Calculated properties

[DFT-PBEsol] Al3 Hf1 [No. 139], random distribution of aluminum vacancies, D0_22 phase, defects on 8% of Al sites, or 6.2 per 100 total sites: closest Hf···Hf contact = 3.01 Å, d_min(Hf–Al) = 2.73 Å, closest Al···Al contact = 2.62 Å